Computed values

optPBE-vdW gives triclinic AuHNaPS4 [P1] a calculated E_gap of 2.46 eV.

DD-RSH-CAM+SOC gives RbScTe2 [R-3m] (+0.5% uniaxial strain along [1-100]) a calculated E_gap of 1.69 eV.

r2SCAN0 gives monoclinic C2CaN2Se2 [C2/c] (uniaxial strain ∥ [010]: +1.2%) a calculated E_gap of 5.07 eV.

r2SCAN predicts that hexagonal titanium monoselenide (TiSe) [P6_3/mmc] (uniaxial strain ∥ [0001]: -0.5%) has a calculated E_gap of 0.00 eV.

r2SCAN predicts that tetragonal manganese gallium nitride (Mn3GaN) [P-4m2] (cell parameters taken from Mn3AgN) has a calculated E_gap of 0.00 eV.

HSE06 predicts that CdZn5S4Te2 [P3m1] has a calculated E_gap of 0.48 eV.

HSE06 gives Sr9Te2Se [C2/m] a calculated E_gap of 0.00 eV.

r2SCAN+SOC gives tetragonal AgAsLu2Se2 [I-4m2] (cell parameters taken from AgIn2AsSe2) a calculated E_gap of 1.31 eV.

HSE06 predicts that chalcopyrite CuInSe2 [I-42d] (+1.6% uniaxial strain along [110], other dimensions held) has a calculated E_gap of 0.72 eV. In experiments on unstrained CuInSe2 (chalcopyrite, I-42d), the band gap is 1.0 eV (direct).

TASK predicts that rhombohedral MgSSeZn [R3m] has a calculated E_gap of 3.66 eV.

HSE12s gives MoCu2Ni [P4/mmm] a calculated E_gap of 0.00 eV.

LDA gives half-Heusler RuTeZr (uniaxial strain ∥ [111]: +2.4%) a calculated E_gap of 1.02 eV.